Calculated properties

According to vdW-DF3-opt2, HfZr2GeO8 in I-42m, No. 121 has a Zr3GeO8–Hf3GeO8 mixing energy (I-42m endmembers as reference) of 0.379 meV/atom.